DFT results

At the r2SCAN level, TiNbO4 in I-4m2, no. 119 shows a density of states within about 0.2 eV of the Fermi level of 0.429 states/eV per atom, a spin polarisation near the Fermi level of 76.05 % and a largest spin moment on one atom of 0.498 μB.